Calculated properties

* trigonal Si₂CGe (11-20) (P3m1, #156), 8.7 Å thick film: DFT (LDA) DOS near EF (about ±0.2 eV) 0.180 states/eV per atom
* tetragonal Ni₂MnGa (I4/mmm, #139): DFT-PBE DOS near EF (about ±0.2 eV) 0.431 states/eV per atom, mean Fermi velocity ⟨vF⟩ 4.624 10⁵ m/s, spin polarisation in the vicinity of the Fermi level 8.81 %, highest spin moment of any atom 3.210 μB; vs experiment: Ni2MnGa (L2_1 austenite, Fm-3m): ordered moment = 3.84 μB (for Mn, neutron diffraction)
* hexagonal WSiC₂ (P6₃mc, #186): DFT-PBE DOS near EF (about ±0.2 eV) 0.475 states/eV per atom, Hill-averaged shear modulus GH 98.39 GPa, polycrystalline Young's modulus (Hill) 256.9 GPa, C11 389.1 GPa, C12 132.0 GPa, C13 121.5 GPa
* orthorhombic Pd₂SiGe (010) (Pmc2₁, #26), 6.2 Å thick film: DFT (LDA) DOS near EF (about ±0.2 eV) 0.434 states/eV per atom
* orthorhombic ScTaGe₄ (110) (F222, #22), 8.9 Å thick film: DFT (LDA) DOS near EF (about ±0.2 eV) 0.512 states/eV per atom
* HfCoNiSi2 (P4/nmm): DFT (LDA) DOS near EF (about ±0.2 eV) 0.524 states/eV per atom
* hexagonal indium monobismuthide (10-10) (P6₃/mmc, #194), 10.8 Å thick film: DFT-PBEsol DOS near EF (about ±0.2 eV) 0.616 states/eV per atom
* TiW2 (Fmmm), (100) surface, 4.7 Å film: DFT-PBE DOS near EF (about ±0.2 eV) 1.061 states/eV per atom